Relaxed structures from a DFT study of the recoil ejection of F from the surface of initially bare Ge(100), with buckled dimers (p(2×2)), then modified (added HF: 0.8 per nm²)

They can include metastable forms, forms that only their symmetry keeps from distorting, and reference structures, such as a clean host or a free molecule. Many lattices were held, and may come from another functional. Learned potentials proposed many of the starting structures, and made any amorphous part.

A slab (1 F, 56 Ge and 17 H atoms), relaxed in r2SCAN with the first 32 atoms held:
74
Lattice="11.3135 0 0 0 11.3135 0 0 0 24.8" pbc="T T F"
H 3.683 0.842 2.007
H 9.322 0.855 2
H 4.815 1.974 2.007
H 10.459 1.992 2
H 0.855 3.665 2
H 6.498 3.683 2.007
H 1.992 4.802 2
H 7.63 4.815 2.007
H 3.665 6.511 2
H 9.34 6.498 2.007
H 4.802 7.649 2
H 10.472 7.63 2.007
H 0.842 9.34 2.007
H 6.511 9.322 2
H 1.974 10.472 2.007
H 7.649 10.459 2
Ge 2.828 0 2.938
Ge 8.485 0 2.938
Ge 0 2.828 2.938
Ge 5.657 2.828 2.938
Ge 2.828 5.657 2.938
Ge 8.485 5.657 2.938
Ge 0 8.485 2.938
Ge 5.657 8.485 2.938
Ge 1.414 1.414 4.353
Ge 7.071 1.414 4.353
Ge 4.243 4.243 4.353
Ge 9.899 4.243 4.353
Ge 1.414 7.071 4.353
Ge 7.071 7.071 4.353
Ge 4.243 9.899 4.353
Ge 9.899 9.899 4.353
Ge 11.299 0.015 5.77
Ge 8.527 2.787 5.773
Ge 2.793 2.862 5.767
Ge 0.012 5.642 5.765
Ge 5.648 5.665 5.772
Ge 2.862 8.452 5.768
Ge 8.451 8.521 5.767
Ge 5.671 11.301 5.765
Ge 4.227 1.423 7.098
Ge 7.093 4.221 7.109
Ge 9.89 7.086 7.098
Ge 1.427 9.886 7.102
Ge 9.915 1.399 7.291
Ge 1.389 4.246 7.271
Ge 4.255 7.059 7.273
Ge 7.067 9.925 7.271
Ge 2.803 0.03 8.484
Ge 5.647 2.827 8.499
Ge 8.487 5.666 8.5
Ge 11.282 8.511 8.482
Ge 2.837 5.635 8.723
Ge 5.678 8.476 8.724
Ge 0.012 2.823 8.763
Ge 8.49 11.301 8.762
Ge 1.351 7.126 10.034
Ge 4.188 9.961 10.038
Ge 1.561 1.409 10.094
Ge 7.113 1.578 10.097
Ge 4.209 4.089 10.104
Ge 9.736 4.2 10.098
Ge 7.224 7.104 10.105
Ge 9.904 9.753 10.094
Ge 4.958 0.789 10.914
Ge 6.351 4.963 10.889
Ge 10.525 6.356 10.914
Ge 2.206 9.103 11.23
Ge 0.44 10.873 11.264
Ge 3.213 2.42 11.726
Ge 8.043 3.27 11.719
Ge 8.893 8.1 11.727
H 0.156 11.158 12.756
F 2.642 8.644 12.893
